First-principles data

ωB97M-V/SMD//B3LYP-D4 run on H3PO4-promoted aqueous hydrolysis of the Si-H bond of the native-oxide-on-silicon model cluster Si(OSiH3)(SiH3)2-H, extra explicit waters: 3, etchant: 1 M, mechanism: associative (remark: this method missed its lab check) finished: electronic energy of the product complex relative to the separated reactants = -81.8 kJ/mol
ωB97M-V/SMD//B3LYP-D4 run on aqueous SiH2(GeH3)-GeH3 + HF reaction (Si–Ge cleavage, SiGe cluster model), cluster-continuum, 1 added explicit waters, etchant at 1 M, addition–elimination via an adduct (remark: this method missed its lab check; a structure keeps a stray imaginary mode) finished: electronic energy of the product complex relative to the separated reactants = -79.4 kJ/mol
ωB97M-V/SMD//B3LYP-D4 run on Si–Ge bond cleavage in Si(OH)2F-GeH3 (a cluster model of SiGe) by F⁻ in aqueous solution, extra explicit waters: 3, etchant: 1 M, mechanism: associative (remark: this method missed its lab check) finished: electronic energy of the product complex relative to the separated reactants = -168.7 kJ/mol
ωB97M-V/SMD//B3LYP-D4 run on Ti–O bond cleavage in Ti(OH)2F-OTi(OH)3 (a cluster model of TiO2) by F⁻ in aqueous solution, 3 additional explicit water molecules, 1 M etchant, pathway in which the metal first binds the incoming group (remark: this method missed its lab check; includes the metal's uptake of water; the metal may hold too few waters; forms with a further bridge, which can be much lower, were left out) finished: electronic energy of the product complex relative to the separated reactants = -93.1 kJ/mol
ωB97M-V/SMD//B3LYP-D4 run on aqueous cleavage of the Si-P bond of SiH2(OH)-PH2 (a cluster model of phosphorus-doped silicon) by water (helped by NH3), extra explicit waters: 3, etchant: 1 M, mechanism: associative (remark: this method missed its lab check) finished: electronic energy of the product complex relative to the separated reactants = -104.4 kJ/mol
ωB97M-V/SMD//B3LYP-D4 run on Si–Ge bond cleavage in SiH2(GeH3)-GeH3 (a cluster model of SiGe) by OH⁻ in aqueous solution, extra explicit waters: 2, etchant: 1 M, mechanism: associative (remark: this method missed its lab check) finished: electronic energy of the product complex relative to the separated reactants = -109.0 kJ/mol
ωB97M-V/SMD//B3LYP-D4 run on aqueous-phase reaction of OH⁻ with Si(SiH3)(OH)2-SiH3 (Si cluster model) that breaks the Si-Si bond, extra explicit waters: 2, etchant: 1 M, mechanism: associative (remark: this method missed its lab check) finished: electronic energy of the product complex relative to the separated reactants = -186.4 kJ/mol
ωB97M-V/SMD//B3LYP-D4 run on the aqueous cleavage of the Si-N bond of SiF3-NHSiF3 (a cluster model of silicon nitride) by OH⁻, 3 further explicit waters, etchant at 1 mol/L, associative path (remark: this method missed its lab check) finished: electronic energy of the product complex relative to the separated reactants = -196.0 kJ/mol
ωB97M-V/SMD//B3LYP-D4 run on aqueous In(OH)2(H2O)-AsH2 + HF reaction (In–As cleavage, InAs cluster model), without additional explicit water molecules, etchant 1 mol L⁻¹, route in which the metal binds the incoming group first (remark: this method missed its lab check; includes the metal's uptake of water; the metal may hold too few waters) finished: electronic energy of the product complex relative to the separated reactants = -8.3 kJ/mol
ωB97M-V/SMD//B3LYP-D4 run on NH3-promoted aqueous hydrolysis of the Si-Si bond of SiH2(OH)-SiH3 (Si cluster model), extra explicit waters: 3, etchant: 1 M, mechanism: associative (remark: this method missed its lab check) finished: electronic energy of the product complex relative to the separated reactants = -133.7 kJ/mol
ωB97M-V/SMD//B3LYP-D4 run on the aqueous cleavage of the Si-O bond of Si(CH3)2(OH)-OSi(OH)3 (a cluster model of a low-k organosilicate) by H2PO4⁻, 3 further explicit waters, etchant at 1 mol/L, associative path (remark: this method missed its lab check) finished: electronic energy of the product complex relative to the separated reactants = -67.6 kJ/mol
ωB97M-V/SMD//B3LYP-D4 run on HF-induced splitting of Ti(OH)F2-OTi(OH)3 (TiO2 model cluster) at its Ti–O bond with H3O⁺ as co-reactant under aqueous conditions, pathway with the new ligand coordinating to the metal first, 3 additional explicit waters, preformed etchant complex at 1 mol/L (remark: this method missed its lab check; includes the metal's uptake of water; the metal may hold too few waters; forms with a further bridge, which can be much lower, were left out) finished: electronic energy of the product complex relative to the separated reactants = -142.9 kJ/mol